Calculations on the barium calcium titanium oxide BaCaTi2O6 (space group Fm-3m) with HSE03 yield a computed direct band gap of 3.055 eV. With GW (G0W0 from PBE), we obtain for Al2AsSb (space group P-4m2) (+1% uniaxial strain along [110]) a computed direct band gap of 1.170 eV. Calculations on the scandium gallium nitride Sc2GaN3 (space group P-3m1) with HSEsol yield a computed direct band gap of 3.163 eV. With HSEsol, we obtain for the indium gallium telluride In3GaTe4 (space group I422) (+1.5% biaxial strain in the (110) plane) a computed direct band gap of 0.619 eV. Calculations on WMoSSe3 (space group P3m1) (+2% uniaxial strain along [11-20], other dimensions held) with GGA-PBE yield a computed direct band gap of 0.898 eV. Calculations on cubic perovskite cesium magnesium fluoride with HSE06@PBE yield a computed direct band gap of 9.050 eV. Calculations on the vanadium cobalt silicide VCoSi (space group F-43m) (-1% biaxial strain in the (001) plane) with GW (G0W0 from PBEsol) yield a computed direct band gap of 1.710 eV. Calculations on Sn3BrI5 (space group P3m1) (on the lattice of Ge3BrI5) with rVV10 yield a computed direct band gap of 1.299 eV. Calculations on Sr3GeS (space group P3m1) (+3% biaxial strain in the (0001) plane) with MS2 yield a computed direct band gap of 0.971 eV. With RPBE, we obtain for Li2TaNbO6 (space group R3) a computed direct band gap of 4.144 eV. Calculations on MgZnSSe (space group Pmm2) (+1% uniaxial strain along [001]) with PBEsol+SOC yield a computed direct band gap of 1.751 eV. With r²SCAN+rVV10, we obtain for the lanthanum gallium indium oxide LaGaIn2O6 (space group R3) a computed direct band gap of 2.796 eV.